At the r2SCAN+D3(BJ) level, ordered AlP0.5As0.5 in P3m1 shows an electron effective mass of 0.33 m0.

According to GGA-PBE, CuO in P42/mmc (-2.25% biaxial strain in the (001) plane) has an electronic DOS in a window of about ±0.2 eV centered on the Fermi energy of 0.566 states/eV per atom, an average electron speed at the Fermi level of 2.944 10⁵ m/s, an E_strained − E_unstrained of 8.128 meV per atom and an average in-plane stress (tensile positive) of -4.290 GPa.

At the GGA-PBEsol level, Zn2CuAs2O8 in P-1 (+0.75% biaxial strain in the (010) plane) shows a longest Cu–neighbour distance in the first coordination sphere of 1.985 angstrom and a relative change in the (010) interplanar spacing of -0.786 %.

According to PW91, PtPdSi in F-43m has an E_f of -0.65 eV per atom.